the reactant complex of the gas-phase ligand exchange Sc(CH3)2Cl + Al(CH3)3 → Sc(CH3)3 + Al(CH3)2Cl, singlet by ωB97X-D3(BJ) → Al-Cl internuclear distance for the bond formed in going from reactants to products 4.60 Å, Al-Cl Mayer bond order (bond formed by the reaction) 0.00